First-principles data

r2SCAN ΔSCF on r2SCAN+rVV10 geometries gives a surface Ti atom (bonded to 3 N, and to N of the adsorbate; 0.7 Å above the adsorbate-free surface's top heavy atom) beside intact adsorbed NH2 on TiN(111), with a full layer of NH in the places of the next N (coverage 1.08 per nm²) (remark: its lab check passed, but had no case like this; an idealized termination; its calibration, in a metal, may not carry over; at best metastable, as a reacted form is lower; a bond of the surface opens) a Ti 2p3/2 binding energy (referenced to the Fermi level, calibrated to one measured line) of 455.59 eV.